Task: estimate the hybrid DFT (HSE06) result for a substitutional aluminum impurity at the hafnium site next to a substitutional aluminum impurity at the hafnium site (AlHf–AlHf) in m-hafnia (charge -1, spin 1/2, about C1 symmetry, nucleus: Hf with 7 O at 2.09 to 2.24 Å, 3.38 Å from the atom with the most spin) (remark: this charge is never the stable one).
Answer: net unpaired spin inside the atomic Voronoi polyhedron -0.003 electrons and d-orbital spin population in the atom's PAW sphere -0.002 electrons

Task: estimate the r2SCAN on HSE06 geometries result for a substitutional platinum impurity at the silicon site (PtSi) in 4H-silicon carbide (4H polytype, charge +1, spin 1/2, on the hexagonal site of Si, about Cs symmetry, nucleus: C with 3 Si at 1.86 to 1.87 Å and 1 Pt at 2.07 Å, 2.07 Å from the atom with the most spin).
Answer: net unpaired spin inside the atomic Voronoi polyhedron 0.245 electrons